First-principles data

Compound & Symmetry & System & Theory & Remark & Principal ²⁹Si hyperfine value (smallest in size) [MHz] & Principal ²⁹Si hyperfine value (middle in size) [MHz] & Principal ²⁹Si hyperfine value (largest in size) [MHz] \\
\hline
alpha-quartz SiO$_{2}$ & P3$_{2}$21 & S$_{O}$–Sn$_{Si}$ complex, charge -1, spin 1/2, about C1 symmetry, nucleus: Si with 4 O at 1.57 to 1.63 Å, 3.37 Å from the atom with the most spin & HSE06 & the isotropic part lacks core polarization & -8.51 & -8.57 & -10.0 \\